DFT results

| formula | space group | system | functional | remark | specific surface energy [J m-2] |
|---|---|---|---|---|---|
| InBiS2 | P21/m, monoclinic | (010) face, 11.1 Å film | PET-OMAD-S (machine-learned potential) | - | 0.31 |
| SrPd2In | R-3m, rhombohedral | (10-10) face, 8.0 Å film | HSE06 hybrid DFT | doubtful: it includes the strain energy of another functional's geometry | 0.91 |
| Pt3Ni7 | Pmm2 | (110) surface, 6.3 Å film | PET-OMat-S (machine-learned potential) | - | 1.81 |
| HoMn2Si2 | I4/mmm | (100) surface, 3.8 Å film | SevenNet-l3i5 (machine-learned potential) | - | 2.14 |